crystal  symmetry  case  functional  remark  result
Ba3HfTi2O9 (barium hafnium titanium oxide)  P-3m1  -  DFT-PBEsol  without LO-TO splitting  ω_max(Γ) 777 cm-1
Lu3CuO6 (lutetium copper oxide)  P-1  -  vdW-DF-C09  -  calculated smallest direct gap 0.842 eV
ordered In0.6Al0.4Sb  R3m  -  DFT-PBEsol  -  lowest zone-centre optic mode frequency (negative when imaginary) 26.11 cm-1; average lattice thermal conductivity at 300 K 9.497 W/mK; 300 K lattice thermal conductivity (LTC) transverse to the c axis 11.10 W/mK; average κL at 300 K (isotopically pure) 9.574 W/mK
Al4 C1 N2 O1  I-42m  at 3 gigapascals  DFT-r2SCAN  -  volume 10.6 Å^3/atom
Cs2SrCaI6  Fm-3m  -  BEEF-vdW  doubtful  directional harmonic mean hole mass ⟨1/mh*⟩⁻¹ 1.288 m_0
Mg2 Pb3 S3 Se2  R-3m  +1% equibiaxial strain in (10-10)  DFT-PBEsol  -  volume 23.7 Å^3/atom
intermetallic Pt2Cu5Ni  I4/mmm  -2% equibiaxial strain in (100)  DFT-PBEsol  without LO-TO splitting  ω_max(Γ) 283 cm-1
intermetallic Mg3Ga  I4/mmm  -  LAK  -  near-Fermi-level density of states (DOS, window half-width ≈ 0.2 eV) 0.369 states/eV per atom; avg. Fermi velocity vF 10.67 10⁵ m/s
ordered Rb0.5K0.5Br  R-3m  -  G0W0+BSE  -  binding energy E_bind of the lowest momentum-direct exciton 1.051 eV; lowest optically allowed excitonic transition energy 6.117 eV; n at 589 nm including e–h interaction 1.639
C1 Ge2 Pb1 Si3 Sn1  Pm  -  DFT-PBEsol  -  bulk modulus B0 67 GPa
Na3Hg2In3Te8 (sodium mercury indium telluride)  P-4  -  DFT-HSE06  -  lowest zone-centre optic mode frequency (negative when imaginary) 17.33 cm-1
LaYPdGa  Amm2  -  DFT-r2SCAN  -  enthalpy of formation -0.75 eV per atom
CuAgCd2Ga2Se6  P1  -  r2SCAN+rVV10  -  volume 24.7 Å^3/atom
Ba4As (barium arsenide)  Pm-3m  -  DFT-HSE06  -  enthalpy of formation -0.55 eV per atom
intermetallic MgCuAl4  C2/m  -  EAM (force field)  -  shear modulus (VRH average) 24.74 GPa; polycrystalline Young's modulus (Hill) 68.62 GPa; Poisson's ratio νH in the Hill approximation 0.387; vL (polycrystal) 6.413 km s⁻¹; transverse elastic wave velocity in the polycrystal 2.755 km s⁻¹; ΘD (elastic) 363.1 K
Mg2La3Ga  Cmmm  -  HISS  -  near-Fermi-level density of states (DOS, window half-width ≈ 0.2 eV) 0.779 states/eV per atom